Calculations on ordered Si₀.₃Ge₀.₇ [No. 160] with GFN1-xTB (tight binding) (remark: without LO-TO splitting) yield a highest-frequency Γ mode without LO–TO splitting of 323 cm^-1. Calculations on YSc2N3 [Cmcm] (-1.5% uniaxial strain along [010]) with PET-OMat-S (machine-learned potential) (remark: without LO-TO splitting) yield a highest-frequency Γ mode without LO–TO splitting of 599 cm^-1. Calculations on KSrCO₃F [No. 187] (+4.5% axial strain along [0001] at fixed cross-section) with DFT (r2SCAN) (remark: without LO-TO splitting) yield a highest-frequency Γ mode without LO–TO splitting of 1439 cm^-1. Calculations on ZnSiAs₂ [No. 122] (same cell size and shape as CdSiAs₂) with DFT-LDA (remark: without LO-TO splitting) yield a highest-frequency Γ mode without LO–TO splitting of 355 cm^-1.